DFT results

1. NaAlPb2O6 [R3]: SevenNet-0 (machine-learned potential) B0 92 GPa
2. In2Ga4N5As [P3], neutral N vacancy (next to 4 Ga), 36-atom cell: r2SCAN+rVV10 (remark: doubtful) cell spin magnetic moment 0.481 μB, maximum site-projected spin moment 0.019 μB
3. Ga2AlP3 [C2], (1 0 0) face, 17.3 Å film: DFT (LDA) (remark: doubtful: it includes the strain energy of another functional's geometry) surface energy 1.1 J m-2
4. Na2AgPO4 [I-42m], (1 0 0) face, 12.1 Å film: HSEsol ionization potential 5.7 eV
5. Ta4NbC4 [I4/m], S substituting for C, 1 in 16: DFT (r2SCAN) lattice constant a 7.052 Å, unit cell dimension c 4.499 Å, average distance from the dopant site to its 6 nearest neighbors 2.421 Å, relative variation of the volume per atom 2.234 %
6. La3GeN [P4/mbm], (1 0 0) face, 10.5 Å film: r2SCAN+rVV10+SOC surface energy 0.9 J m-2
7. Rb2NaAsF6 [Fm-3m], neutral Na-on-Rb antisite, 40-atom cell, from the pure elements: DFT (r2SCAN) (remark: doubtful: it includes the strain energy of another functional's geometry) ΔEf 0.5 eV
8. Li2PdI6 [P-31m], ultrathin sheet, 1 layer: rev-vdW-DF2 formation energy -0.9 eV atom⁻¹
9. WAl3 [Pmm2], neutral W vacancy (VW), 32-atom cell, W-rich: optB88-vdW (remark: doubtful: it includes the strain energy of another functional's geometry) ΔEf 1.1 eV
10. CrAlSe3 [P21/m], ultrathin sheet, 1 layer: SevenNet-0 (machine-learned potential) (remark: doubtful: it includes the strain energy of another functional's geometry) formation energy -0.7 eV atom⁻¹
11. KYO2 [P63/mmc], (11-20) face, 5.1 Å film: N12-SX CBM depth below vacuum 1.0 eV
12. KAsF6 [C2/m], (0 1 0) face, 11.5 Å film: DFT (LDA) ionization potential 9.8 eV
13. Fe2Co3Pt4 [C2/m], Mn atom occupying a Fe lattice site (MnFe), 25% Mn: hybrid DFT (HSE06) mean density of states in a window of roughly ±0.4 eV centred on EF 0.330 states/eV per atom, spin polarization near the Fermi level -30.13 %, cell spin magnetic moment 29.73 μB, maximum site-projected spin moment 4.221 μB
14. Ba2ScP2 [C2/c], As atom occupying a P lattice site (AsP), 1 in 12: PET-OMAD-S (machine-learned potential) energy of substitution 0.0 eV
15. Zr5Ag [P4/mmm]: DFT-PBEsol (remark: without LO-TO splitting) highest phonon wavenumber at q = 0 (without LO–TO splitting) 196 cm⁻¹
16. Pt3TiTeSe7 [Cm], sheet, 1 layer: rVV10 (remark: doubtful) CBM depth below vacuum 5.2 eV
17. ordered PuAs0.5P0.5 [P4/mmm]: HSE12s calculated band gap 0.0 eV
18. CaCrF6 [R-3]: hybrid DFT (HSE06) (remark: doubtful) calculated largest energy gap near the Fermi level 3.153 eV
19. Sc2CF2 [R-3m], sheet, 1 layer: rev-vdW-DF2 calculated minimum direct band gap 1.417 eV
20. Rh6CoPt2, (100) slab, about 11 Å thick (on the ordered crystal's own axes), with Cu for the outermost Rh: DFT-PBEsol mean density of states in a window of roughly ±0.2 eV centred on EF 1.496 states/eV per atom, spin polarization near the Fermi level -0.98 %, maximum site-projected spin moment 1.763 μB
21. Ga4Al2PAs5 [R3], Bi atom occupying an As lattice site (BiAs) (site 2 of 3), 1 in 20: GW (G₀W₀@r2SCAN) calculated largest energy gap near the Fermi level 1.614 eV, calculated HOMO-LUMO gap 1.614 eV
22. CoO8Cl2, S atom occupying a Cl lattice site (SCl) in a sheet, 1 in 6: hybrid DFT (HSE06) (remark: doubtful) ionization potential 8.8 eV
23. Ca2ZrO4 [Pbam], (010) surface, 19.6 Å film: hybrid DFT (HSE06) calculated band gap 4.6 eV
24. ordered In0.75Al0.25N [Amm2], neutral O interstitial (O_i), 32-atom cell: DD-RSH-CAM calculated largest energy gap near the Fermi level 1.503 eV, calculated HOMO-LUMO gap 1.503 eV
25. AuAlS2 [P2/c], (0 1 0) face, 14.1 Å film: DFT (r2SCAN) average nearest-neighbor distance 2.295 Å, slab thickness d between the centres of the outermost atoms 15.11 Å, minimum interatomic distance 2.266 Å
26. Ta4CoIr3Ge4 [R3m]: DFT (r2SCAN) (remark: doubtful: the average over energy may be far from the value at the Fermi level itself, and can even change the other way) mean density of states in a window of roughly ±0.4 eV centred on EF 0.393 states/eV per atom
27. MgSc2Mn [P4/mmm], neutral Mg vacancy (VMg), 32-atom cell: DFT-PBEsol average displacement of first-nearest-neighbor atoms away from the defect site -0.008 Å, largest displacement of a host atom 0.078 Å
28. Nb2WRuO8 [Cmmm], (0 1 0) face, 10.3 Å film: DFT (LDA) calculated band gap 0.0 eV
29. SrBiBS4 [C2/m], (0 0 1) face, 14.6 Å film: r2SCAN+D3(BJ)-ATM+SOC CBM depth below vacuum 4.1 eV
30. Sc2BiO2 [I4/mmm], (1 0 1) face, 3.5 Å film: r2SCAN+D3(BJ)-ATM workfunction 3.8 eV
31. MgSn2 [C2/m]: DFT (r2SCAN) mean density of states in a window of roughly ±0.2 eV centred on EF 0.377 states/eV per atom
32. AuHgS [C2/m]: EV93 calculated band gap 1.0 eV